First-principles data

Q: What does TASK on r2SCAN+rVV10 geometries give for γ-InSe:N (R3m) with 2% of Se replaced by N (3.4 × 10^20 cm^-3) (bulk layered crystal, periodic neutral dopants, site beside 3 In (lower half of its layer, along z), undoped r2SCAN+rVV10 lattice, site symmetry 3m, no SOC) (remark: not checked against measurements; another form is close in energy, and other methods may prefer it; its carriers are neither clearly free nor bound; the valence band edge is ill-defined)?
A: The calculated mean energy of the minority-spin N p level in the gap (above the valence band edge) is 0.13 eV, the calculated bottom of the minority-spin N p level in the gap (above the valence band edge) is 0.09 eV, the calculated top of the minority-spin N p level in the gap (above the valence band edge) is 0.18 eV, the filling of the minority-spin N p level in the gap is 2.0 % and the share on N of the minority-spin N p level in the gap is 36 %.